First-principles data

Within r2SCAN+D3(BJ)-ATM, Mg2Pd3In (space group R-3m) is found to have a formation energy of -0.5 eV per atom.
Within HSE, TaNi3 (space group Pm-3n) is found to have a formation energy of -0.2 eV per atom.
Within PET-OMat-S (machine-learned potential), K3AgC4N4 (space group R3c) is found to have a formation energy of -0.2 eV per atom.
BeCu2SiS4 (space group I-42m) was studied in GGA-PBEsol, where its formation energy equals -0.6 eV per atom.
Sr2MnZnO2Se2 (space group Cm) was studied in GGA-PBEsol, where its formation energy equals -1.8 eV per atom.
ordered Sr0.5Ca0.5S (space group R-3m) was studied in RPA@r2SCAN, where its formation energy equals -2.5 eV per atom.
As2O2Te (space group I4/mmm) was studied in rMS-RPBEl, where its formation energy equals -0.3 eV per atom.
La2GaSi2 (space group P4/mbm) was studied in optPBE-vdW, where its formation energy equals -0.6 eV per atom.
TaNbRh4Al6 (space group I4/mmm) was studied in GGA-PBEsol, where its formation energy equals -0.8 eV per atom.
Within HSE, SrIn2SnO6 (space group R3) is found to have a formation energy of -1.9 eV per atom.
Within SevenNet-l3i5 (machine-learned potential), Lu2In2GaN5 (space group R-3m) is found to have a formation energy of -0.7 eV per atom.
Hf2C (space group P-31m) was studied in SOGGA11, where its formation energy equals -0.8 eV per atom.
Within r²SCAN, TiNbGe (space group Pmmn) is found to have a formation energy of -0.6 eV per atom.
Within MS1, Pb4O2F2IBr (space group Cmm2) is found to have a formation energy of -1.4 eV per atom.
Cu2AuIn (space group P4/mmm) was studied in HSE, where its formation energy equals -0.1 eV per atom.
Within LDA, Sr2PdCuN (space group P4/mmm) is found to have a formation energy of -0.6 eV per atom.